Simulation summary

When substitutional lead on the aluminum site (Pb_Al) in ordered Ga₀.₂₅Al₀.₇₅P (No. 215) (atomically ordered alloy) is calculated with HSE06, the nearest-neighbour Pb–P distance, charge state +1 is 2.56 Å and the distance of the Pb atom from the lattice site, charge +1 is 0.00 Å.